Computed values

Q: What does HSE06 give for Ga_Al-V_N in wurtzite AlN (charge 0, spin 1/2, about C1 symmetry, nucleus: N with 4 Al at 1.88 to 1.90 Å, 4.79 Å from the atom with the most spin)?
A: The principal ¹⁴N hyperfine value (smallest in size) is 15.1 MHz, the principal ¹⁴N hyperfine value (middle in size) is 15.2 MHz, the principal ¹⁴N hyperfine value (largest in size) is 20.4 MHz and the core-polarization part of the isotropic ¹⁴N hyperfine coupling is -1.39 MHz.

Q: What does HSE06 give for the Re_Ga defect in alpha-GaN (charge +2, spin 1, about C3v symmetry, nucleus: N with 1 Re at 1.92 Å and 3 Ga at 2.02 to 2.04 Å, 1.92 Å from the atom with the most spin, mean of 3 alike)?
A: The principal ¹⁴N hyperfine value (smallest in size) is 0.45 MHz, the principal ¹⁴N hyperfine value (middle in size) is -0.86 MHz, the principal ¹⁴N hyperfine value (largest in size) is -4.28 MHz and the core-polarization part of the isotropic ¹⁴N hyperfine coupling is -1.28 MHz.